Computed values

Compound & Symmetry & System & Theory & Remark & Result \\
\hline
rutile magnesium fluoride & P4$_2$/mnm, #136 & sulfur substitutional on fluorine & r²SCAN with HSE06 band edges & a charge may not be stable; the host's gap may be too narrow; this method missed its lab check & transition level above valence band (+1/0) 2.84 eV; transition level below conduction band (+1/0) 6.63 eV \\
monoclinic ZrO2 & P21/c & Co on Zr's site, net spin 5 μB at charge +2 and 4 μB at charge +1 & DFT (r2SCAN) & the same atoms are lower as another defect; the spin is unsure; one charge would lose its carrier to a band; the host itself traps this carrier about as well; this method missed its lab check & transition level above valence band (+2/+1) -0.15 eV; transition level below conduction band (+2/+1) 4.30 eV \\
2H-tungsten diselenide & - & aluminum in an interstitial position & hybrid DFT (HSE06) & a lower state may be missing; a charge may not be stable; this method missed its lab check & transition level above valence band (+3/+2) 0.02 eV; transition level below conduction band (+3/+2) 1.50 eV \\
β-Ga2O3 & C2/m & vacancy of O, on the O site with 3 Ga neighbours at a mean 1.91 Å, net spin 1 μB at charge +1 and 0 μB at charge 0, in a metastable form at charge 0 & hybrid DFT (HSE06) & one charge is never the lowest (negative U) & transition level above valence band (+1/0) 2.77 eV; transition level below conduction band (+1/0) 1.44 eV \\
alpha-quartz silicon dioxide & P3$_2$21, #154 & beryllium substitutional on silicon, lowest-energy configuration for each charge state & hybrid DFT (HSE06) & the spin is unsure; not checked against measurements & transition level above valence band (0/-1) 2.26 eV \\
molybdenite (molybdenum disulphide) & P6$_3$/mmc, #194 & tin substitutional on molybdenum & hybrid DFT (HSE06) & - & transition level above valence band (0/-1) 0.33 eV; transition level below conduction band (0/-1) 1.12 eV; transition level above valence band (-1/-2) 0.95 eV; transition level below conduction band (-1/-2) 0.50 eV \\
rhombohedral LAO & - & tin substitutional on aluminum & r²SCAN with HSE06 band edges + a hydrogenic model with r²SCAN's band mass & r2SCAN misplaces the host's 4f levels; the host's gap may be too narrow; this method missed its lab check & transition level above valence band (+1/0) 5.30 eV; transition level below conduction band (+1/0) 0.01 eV \\
germanium (Ge) & - & carbon in an interstitial position & r²SCAN with HSE06 band edges & an unsure finite-size correction; a lower state may be missing; spin-orbit coupling matters here, and is left out; a charge may not be stable; this method missed its lab check & transition level above valence band (+1/0) 0.35 eV; transition level below conduction band (+1/0) 0.41 eV; transition level above valence band (0/-1) 0.43 eV; transition level below conduction band (0/-1) 0.32 eV \\